With r²SCAN+rVV10, we obtain for Sb₃O₆TeCl (space group Cm) a first-neighbor distance r(O–Te) of 1.86 Å, a first-neighbor distance r(Sb–O) of 1.92 Å and a first-neighbor distance r(O–Cl) of 3.09 Å.
Calculations on Hf₃Zn₇Al₂ (space group R3̄m) with r²SCAN yield a first-neighbor distance r(Zn–Zn) of 2.52 Å, a first-neighbor distance r(Zn–Al) of 2.57 Å, a first-neighbor distance r(Hf–Zn) of 2.93 Å and a first-neighbor distance r(Hf–Al) of 2.98 Å.